DFT results

YCr2AlO6 [R3], R3 order with 62% unlike pairs | PET-OMat-S+D3(BJ) (machine-learned potential) (remark: not the ground state) | E − E(R3 order, 100% unlike pairs): 1.004 meV atom⁻¹
LiRu3C [Pm-3m] | SevenNet-l3i5 (machine-learned potential) | lowest zone-center optical phonon frequency (negative if imaginary): -78.02 cm⁻¹
trigonal MgZrN$_{2}$ [P3m1] | PET-MAD-S 1.6 (machine-learned potential) | compression modulus: 164 GPa
trigonal Cs$_{6}$OS$_{2}$ [P-3m1], pressurized to 0.5 GPa | HSE | onset of the high-absorption region (α ≥ 10/μm): 3.823 eV | spectral reflectance at 589 nm: 11.46 % | n(589 nm): 2.024 | extinction coefficient κ (λ = 589 nm): 0.000 | n(193 nm): 1.679 | extinction coefficient κ (λ = 193 nm): 1.010
tetragonal Ta$_{5}$Mn$_{4}$Ni [P4/mmm], biaxial ε$_{∥}$ = +1%, (001) plane | GAM | DOS within ~0.2 eV of E$_{F}$: 0.641 states/eV per atom | energy difference ΔE with respect to the unstrained lattice: 3.398 meV atom⁻¹ | mean in-plane stress σ$_{∥}$ (positive = tensile): 3.907 GPa
orthorhombic Pt$_{5}$Ni$_{3}$ [Cmmm] | MS-B86bl | DOS within ~0.2 eV of E$_{F}$: 1.219 states/eV per atom | spin polarization near the Fermi level: -40.22 % | maximum spin magnetic moment on a single atom: 0.975 μB
B20 chromium monogermanide [P2$_{1}$3], under uniaxial strain of -0.75% in the [111] direction | GGA-PBEsol | V/N: 13 A^3/atom
orthorhombic Hf$_{2}$Rh$_{2}$Zn [Immm] | r²SCAN | computed energy gap: 0.0 eV
rhombohedral LuGaF$_{6}$ [R-3] | SevenNet-l3i5 (machine-learned potential) | compression modulus: 19 GPa
LaRu2In2B [P4/mmm] | r²SCAN | cell parameter a: 4.310 Å | unit-cell parameter c: 6.060 Å | mass density: 8.578 g/cm^3 | average nearest-neighbor distance: 2.480 Å
orthorhombic MnCo$_{2}$Zn$_{3}$ [Cmmm] | BEEF-vdW | magnetic moment: 0.9 Bohr magnetons per atom
monoclinic Sc$_{2}$CoSi$_{2}$ [C2/m] | GGA-PBE | formation enthalpy: -0.8 eV atom⁻¹
monoclinic Hf$_{2}$ZrTiSi$_{4}$ [Pm], under uniaxial strain of -1.5% in the [100] direction | SevenNet-0 (machine-learned potential) | energy difference ΔE with respect to the unstrained lattice: 2.448 meV atom⁻¹ | applied uniaxial stress (σ > 0 for tension): -3.112 GPa
orthorhombic C$_{2}$N$_{2}$Se [Cmce], pressurized to 6 GPa | HSE06+D3(BJ) | computed E$_{g}$^dir: 4.107 eV
orthorhombic Ag$_{3}$TeSe$_{4}$ [Imma] | mBEEF | computed energy gap: 0.0 eV
Sc2TiC2 [C2/m], on the lattice of Sc2MnC2 | MGGAC | computed energy gap: 0.0 eV